When Ga1 In2 Se3 (C2/m, no. 12) is calculated with vdW-DF2 (remark: doubtful: the gap is so narrow that the bands may be inverted), the m<sub>h</sub>* (harmonic average over directions) is 0.167 m_0.